Simulation summary

At the SevenNet-l3i5 (machine-learned potential) level, LuTaYZr [Pmm2, orthorhombic] (-2.25% biaxial strain in the (001) plane, other dimensions held) shows a strain energy per atom of 16.05 meV per atom and an average in-plane normal stress (+ tensile, − compressive) of -4.810 GPa. According to r²SCAN, BaHf$_{2}$O$_{6}$Sr [Pmm2, orthorhombic] (+2% biaxial strain in the (100) plane) has a strain energy per atom of 13.08 meV per atom and an average in-plane normal stress (+ tensile, − compressive) of 6.814 GPa. According to SevenNet-l3i5+D3(BJ) (machine-learned potential), Ga4Se3S [P3m1] (+5.4% shear strain between [11-20] and [0001]) has a strain energy per atom of 1.174 meV per atom and a shear component of the stress tensor of 0.276 GPa. According to PET-OMat-S (machine-learned potential), a 2D form of TaTe$_{4}$W (-1% biaxial strain in its plane) has a strain energy per atom of 1.855 meV per atom and an avg. in-plane σ$_{2D}$ (tension > 0) of -0.824 N/m.